Simulation summary

OFR2 run on Y2HfIr3 (P4/mmm), neutral Hf on the Y site, supercell size: 24 atoms finished: density of states within about 0.4 eV of the Fermi level = 0.561 states/eV per atom